We ran r²SCAN on the lanthanum–vacancy complex (La_Zr–V_O) in ordered Hf0.5Zr0.5O2 in Pc (at an O site coordinated by 1 Hf and 2 Zr (mean distance 2.11 Å), magnetic moment 1 μB in charge state 0 and 0 μB in charge state -1) (remark: such values missed their lab check) and found that its structural relaxation energy of the q = 0 state from the atomic positions of the q = -1 state is 0.78 eV, its dimensionless Huang–Rhys coupling constant S for the defect relaxing in charge state 0 from its charge -1 geometry is 19, its ħω_eff, charge state q = 0, along the 0/-1 configuration coordinate is 32 meV, its structural relaxation energy of the q = -1 state from the atomic positions of the q = 0 state is 0.71 eV, its dimensionless Huang–Rhys coupling constant S for the defect relaxing in charge state -1 from its charge 0 geometry is 17 and its ħω_eff, charge state q = -1, along the 0/-1 configuration coordinate is 31 meV.